Simulation summary

Q: What does r²SCAN give for an In atom (neighbours O at 2.04, 2.08, 2.19 and 2.28 Å; nearest metal Ga at 2.83 Å; 1.82 Å from the defect) with the most spin in its sphere at an O vacancy (charge +1; the missing O was bonded to 2 In and 1 Ga; nearest metals In at 1.8 Å, Ga at 2.0 Å, Zn at 3.0 Å, In at 3.1 Å and Ga at 3.4 Å) in reduced-density amorphous InGaZnO4 (ρ = 4.75 g cm⁻³) (remark: not checked against measurements; a learned potential made the glass; this method's Ga and In couplings were 30 to 70% too small in two measured radicals; the isotropic part lacks core polarization; this form is never the stable one in HSE06)?
A: The ¹¹⁵In isotropic hyperfine coupling constant is 1826 MHz, the ¹¹⁵In A-tensor principal value (smallest by absolute value) is 1740 MHz, the intermediate-magnitude principal value of the ¹¹⁵In hyperfine tensor is 1746 MHz and the ¹¹⁵In hyperfine coupling tensor principal component (largest in magnitude) is 1993 MHz.